Computed values

* 4H-carborundum (space group P6$_{3}$mc, no. 186): GFN1-xTB (tight binding) E − E(P3m1) -435.1 meV atom⁻¹
* 6H-germanium carbide (space group P6$_{3}$mc, no. 186), initial space group P63mc: revTPSS (remark: doubtful: it includes the strain energy of another functional's geometry) E − E(P3m1) -0.34 meV atom⁻¹
* TaC (space group P63mc), started as P63mc (form 1): RPBE (remark: doubtful: it includes the strain energy of another functional's geometry) E − E(P3m1) -4.17 meV atom⁻¹
* CuPt-ordered InGaSb$_{2}$: LDA (VWN) (remark: doubtful: it includes the strain energy of another functional's geometry) E − E(P3m1) -2.08 meV atom⁻¹
* orthorhombic LaScO3 (space group Pnma): DFT-LDA E − E(P3m1) -237.6 meV atom⁻¹
* InAlN2 (space group I-42d): r2SCAN meta-GGA E − E(P3m1) -98.13 meV atom⁻¹
* BiScO3 (space group Pm-3m): DFT (PBEsol) (remark: doubtful) E − E(P3m1) 155.4 meV atom⁻¹
* 2H-copper aluminum dioxide: DFT (PBE) E − E(P3m1) -443.5 meV atom⁻¹
* tetragonal copper indium ditelluride (space group P4/mmm, no. 123): r2SCAN meta-GGA (remark: doubtful: it includes the strain energy of another functional's geometry) E − E(P3m1) 203.9 meV atom⁻¹
* CuPt-ordered InGaAs$_{2}$ (space group R3m, no. 160): r2SCAN meta-GGA E − E(P3m1) -10.30 meV atom⁻¹
* tetragonal CdHgSe$_{2}$ (space group P$\bar{4}$m2, no. 115): r2SCAN+rVV10 E − E(P3m1) -1.12 meV atom⁻¹
* rhombohedral Zn$_{2}$SSe (space group R3m, no. 160): r2SCAN meta-GGA E − E(P3m1) -0.72 meV atom⁻¹
* rhombohedral CdZnTe$_{2}$ (space group R3m, no. 160): r2SCAN meta-GGA E − E(P3m1) -4.28 meV atom⁻¹
* hexagonal SiSn (space group P6$_{3}$mc, no. 186): DFT (PBEsol) E − E(P3m1) -6.93 meV atom⁻¹
* tetragonal Al$_{2}$PAs (space group P$\bar{4}$m2, no. 115): MACE-MPA-0+D3(BJ) (machine-learned potential) E − E(P3m1) -4.57 meV atom⁻¹
* hexagonal NaNbO$_{2}$ (space group P6$_{3}$/mmc, no. 194): PW91 (remark: doubtful: it includes the strain energy of another functional's geometry) E − E(P3m1) -570.2 meV atom⁻¹
* HgMgSe2 (space group R3m): r2SCAN meta-GGA E − E(P3m1) 3.11 meV atom⁻¹
* CdZnS2 (space group R3m): WC E − E(P3m1) -0.74 meV atom⁻¹
* CuPt-ordered In2PAs (space group R3m): DFT (PBE) (remark: doubtful: it includes the strain energy of another functional's geometry) E − E(P3m1) -1.39 meV atom⁻¹
* Cd2SeTe (space group R3m): r2SCAN meta-GGA E − E(P3m1) -1.30 meV atom⁻¹
* cubic RuCo (space group Pm$\bar{3}$m, no. 221): BLYP (remark: doubtful: it includes the strain energy of another functional's geometry) E − E(P3m1) 205.4 meV atom⁻¹
* orthorhombic yttrium orthoscandate (space group Pnma, no. 62): SevenNet-0 (machine-learned potential) E − E(P3m1) -95.62 meV atom⁻¹
* B2 titanium monoaluminide: WC (remark: doubtful: it includes the strain energy of another functional's geometry) E − E(P3m1) -166.1 meV atom⁻¹
* tetragonal ZrNbN$_{2}$ (space group I4$_{1}$/amd, no. 141): PET-MAD-S 1.6 (machine-learned potential) E − E(P3m1) -287.3 meV atom⁻¹